Computed values

Task: estimate the GGA-PBE result for AgPTe3 [C2/m].
Answer: D_calc 5.839 g/cm³, average nearest-neighbor distance ⟨dNN⟩ 2.626 angstrom, a-axis length 11.99 angstrom, unit-cell parameter b 7.883 angstrom, c-axis lattice parameter 7.299 angstrom and ∠(a, c) of the conventional cell 120.7 deg

Task: estimate the SevenNet-l3i5 (machine-learned potential) result for Cu2Hf3Zr [Cm] (remark: doubtful: it relaxed to a cell whose proportions differ from the given one's by over 8%).
Answer: modulus of rigidity (Hill average) 21.68 GPa, VRH Young's modulus 60.56 GPa, maximum zone-centre vibrational frequency of the computational cell 190.0 cm⁻¹ and excess enthalpy over a mechanical mixture of C2/m CuZr2 and C2/m CuHf2 4.491 meV atom⁻¹

Task: estimate the r2SCAN+D3(BJ)-ATM result for a neutral vacancy on the tungsten sublattice (8-fold site) in Nb2W3 [Fmmm] (35-atom host supercell, Nb-rich regime) (remark: doubtful: it includes the strain energy of another functional's geometry).
Answer: defect formation enthalpy ΔHf 4.34 eV

Task: estimate the r²SCAN result for AlBAsSb [R3m].
Answer: electronic density of states near the Fermi level (within about 0.4 eV) 0.137 states/eV per atom

Task: estimate the LDA (VWN) result for a titanium monosilicide(010) slab [Cmmm] (thickness t = 6.2 Å).
Answer: electronic density of states near the Fermi level (within about 0.2 eV) 0.752 states/eV per atom

Task: estimate the LDA result for Ge2Si5C5 [Cm] (remark: doubtful: it includes the strain energy of another functional's geometry).
Answer: enthalpy of formation 0.60 eV per atom

Task: estimate the GGA-PBEsol result for a VCoSi(110) slab [F-43m] (thickness t = 11.5 Å).
Answer: work function 4.22 eV

Q: What does rev-vdW-DF2 give for a two-dimensional structure of Tl2ClI [Amm2] (1 layer thick) (remark: doubtful)?
A: The ionisation energy is 5.07 eV.

Q: What does HSE give for a neutral vacancy on the silicon sublattice (site 1 of 2) in SnSi3O8 [Cmmm] (calculated in a cell of 24 atoms)?
A: The calculated largest eigenvalue gap in the neighborhood of the Fermi level is 3.320 eV, the net spin magnetisation per cell is 4 μ_B and the maximum spin magnetic moment on a single atom is 0.684 μ_B.

Q: What does PBE+U give for a two-dimensional structure of CdMnBr4?
A: The magnetic moment is 0.83 μB/atom.

Q: What does PBE+D3(BJ) give for a phosphorus-on-selenium substitution (site 3 of 3) in TiSn2Se6 [P-3m1] (1 of 24 replaced) (remark: doubtful)?
A: The net spin magnetisation per cell is 1.036 μ_B and the maximum spin magnetic moment on a single atom is 0.059 μ_B.

Q: What does GGA-PBE give for the (100) surface of Co2NiSi6 [Immm] (3.8 Å film) (remark: doubtful: it includes the strain energy of another functional's geometry)?
A: The E_surf is 1.53 J/m².